A Zn dopant on a Bi site (Zn_Bi) in kusachiite (copper bismuth oxide) (1/8 substitution) was studied in HSE (remark: not the ground state; doubtful: it includes the strain energy of another functional's geometry), where its substitution energy equals 1.54 eV.
Cd substituting for Ag in Fe2AgS3 (space group Cmce) (1 in 4) was studied in mBEEF (remark: doubtful: it includes the strain energy of another functional's geometry), where its substitution energy equals -0.49 eV.
Ge substituting for Al in InAlTe3 (space group R3m) (1 in 7) was studied in r²SCAN+rVV10, where its substitution energy equals 0.65 eV.
Within r²SCAN, a W dopant on a Mo site (W_Mo) in tetragonal Nb7Mo intermetallic (space group I4/mmm, tetragonal) (1/4 substitution) is found to have a substitution energy of 0.16 eV.
A Sr dopant on a Ba site (Sr_Ba) in hexagonal BaTaSe3 (barium tantalum selenide) (space group P63/mmc, hexagonal) (1/6 substitution) was studied in HSE (remark: doubtful: it includes the strain energy of another functional's geometry), where its substitution energy equals 0.49 eV.
Cu substituting for Ag (14-fold site) in SrAg6Sn2 (space group P4/mmm) (1 in 24) was studied in r²SCAN, where its substitution energy equals 0.28 eV.
A Se dopant on a N site (Se_N) (6-fold site) in orthorhombic CaTiN2 (calcium titanium nitride) (space group Pmmn, orthorhombic) (1/16 substitution) was studied in PET-OMat-S+D3(BJ) (machine-learned potential), where its substitution energy equals 0.30 eV.
Within HSE06+D3(BJ), Pb substituting for Bi (next to 3 S and 3 Te) in Bi3Sb3S4Te5 (space group P1) (1 in 6) is found to have a substitution energy of 0.13 eV.
Within HSE, N substituting for Ge in GeSi5 (space group Pmn21) (1 in 4) is found to have a substitution energy of 1.68 eV.
Within SevenNet-0 (machine-learned potential), a Pb dopant on a Mo site (Pb_Mo) (next to 6 Mo and 2 Ta) in tetragonal TaMo8 intermetallic (space group I4/mmm, tetragonal) (1/24 substitution) is found to have a substitution energy of 2.14 eV.
A Rh dopant on a Si site (Rh_Si) in CsCl-type ruthenium monosilicide (space group Pm-3m, cubic) (1/16 substitution) was studied in GGA-PBEsol, where its substitution energy equals 2.40 eV.
A Na dopant on a Ca site (Na_Ca) in tetragonal CaRh2Ge2 (calcium rhodium germanide) (space group I4/mmm, tetragonal) (1/5 substitution) was studied in PET-OMAD-S (machine-learned potential), where its substitution energy equals 1.57 eV.
An As dopant on a Sb site (As_Sb) (site 2 of 5) in monoclinic BeSb2 (beryllium antimonide) (space group C2/c, monoclinic) (1/32 substitution) was studied in r²SCAN+D3(BJ)-ATM, where its substitution energy equals -0.20 eV.
Al substituting for Si in Pd2Si (space group Fm-3m) (1 in 8) was studied in r²SCAN, where its substitution energy equals -0.33 eV.
An Y dopant on a Sc site (Y_Sc) (site 2 of 3) in tetragonal Sc6ZnSnN8 (scandium zinc tin nitride) (space group P-42m, tetragonal) (1/12 substitution) was studied in vdW-DF-cx (remark: doubtful: it includes the strain energy of another functional's geometry), where its substitution energy equals 0.52 eV.
Within rVV10, a Se dopant on a Te site (Se_Te) (site 1 of 3) in trigonal W3MoS5Te3 (space group P3m1, trigonal) (1/9 substitution) is found to have a substitution energy of -0.88 eV.